Computed values

At the rev-vdW-DF2 level, the reaction Ir(CH2CHCHCH2)(Cp)* → Ir(Cp)* + CH2CHCHCH2* on Ir(111) precovered with 7.4 O per nm² (1.61 nm² surface supercell) (remark: this method missed its lab check on clean surfaces' barriers; DFT didn't follow the whole path; the clean surface's value is doubtful; it binds differently on the clean surface) shows a ΔE_a,app (covered − clean), with gas-phase reference states of 0.28 eV.
At the r²SCAN+rVV10//rev-vdW-DF2 level, the reaction Ru(cymene)(tmm)* + O* → Ru(cyclo[C(C(CH3)2)CHCHC(CH3)CHCH])(tmm)* + OH* on Ru(0001) precovered with 7.5 O per nm² (1.59 nm² cell, cymene: p-cymene, tmm: trimethylenemethane) (remark: the same calculation in rev-vdW-DF2 missed its lab check on clean surfaces' barriers; the clean surface's cell may differ in width; the clean surface's value is doubtful) shows a ΔE_a,app (covered − clean), with gas-phase reference states of 1.21 eV.
According to RPBE//rev-vdW-DF2, the reaction Rh(EtCp)(chd)* → Rh(cyclo[C(CHCH3)CHCHCHCH])(chd)* + H* on Rh(211) precovered with 7.3 CO per nm² (1.78 nm² cell, chd: 1,3-cyclohexadiene) (remark: it binds differently on the clean surface) has a ΔE_a,app (covered − clean), with gas-phase reference states of 1.64 eV.